A neutral Te-site vacancy (4-fold site) in BaMo6Te8 (space group R-3, No. 148) (relative to the pure elements, supercell of 30 atoms) was studied in DFT-HSE06 (remark: doubtful: it includes the strain energy of another functional's geometry), where its defect formation enthalpy ΔH_f equals 2.79 eV.